Simulation summary

## rhombohedral Pb2SeTe [R-3m, no. 166], (11-20) surface plane, 6.7 Å film
DFT (LDA) results
vacuum work function: 4.40 eV

## trigonal Ge6SiC [P3m1, no. 156], (11-20) surface plane, 7.6 Å film
DFT (LDA) results
remark: doubtful
vacuum work function: 4.33 eV

## cubic TiMg [Pm-3m, no. 221], (110) surface plane, 7.1 Å film
DFT (r2SCAN) results
vacuum work function: 4.22 eV

## tetragonal CaBGeP [P4/nmm, no. 129], (100) surface plane, 4.0 Å film
DFT (LDA) results
vacuum work function: 4.10 eV

## trigonal YSc2N3 [P-3m1, no. 164], (10-10) surface plane, 8.4 Å film
DFT (LDA) results
vacuum work function: 3.87 eV

## theta-TaN [P-6m2], (11-20) surface, 8.8 Å film
WC results
vacuum work function: 4.11 eV
observed: TaN (phase not stated): work function 4.3 eV (film, approximate, gate metal)

## triclinic MgSi [P-1, no. 2], (010) surface plane, 11.5 Å film
BLYP results
vacuum work function: 2.91 eV

## hexagonal VSi2, (0001) surface plane, 6.4 Å film
DFT-PBEsol results
vacuum work function: 4.08 eV
observed: VSi2 (P6222): work function 3.2 eV (298 K)

## hexagonal Sr3CrN3 [P63/m, no. 176], (0001) surface plane, 13.1 Å film
DFT-PBEsol results
remark: doubtful
vacuum work function: 2.53 eV

## NiGe, slab model of the (001) surface, about 9 Å thick, with Al for the outermost Ge
DFT-PBE results
vacuum work function: 4.01 eV

## C14 HfOs2, (10-10) surface plane, 13.5 Å film
DFT-PBEsol results
vacuum work function: 3.78 eV

## SrLa, slab model of the (11-20) surface, about 12 Å thick, with Na for the outermost Sr
revPBE results
vacuum work function: 1.84 eV